Simulation summary

Ca2O(O2) (P2/c, No. 13), (012) slab by r2SCAN+rVV10 (remark: perhaps lowered by a distortion) -> surface energy γ 0.69 J m⁻²
Zr2Au2N (R-3m), (0001) surface by r2SCAN meta-GGA -> surface energy γ 1.01 J m⁻²
Ac3GaO(221) (Pm-3m, No. 221) by r2SCAN meta-GGA -> surface energy γ 0.67 J m⁻²
BaIr2O6 (P-31m), (10-11) surface by r2SCAN meta-GGA -> surface energy γ 0.79 J m⁻²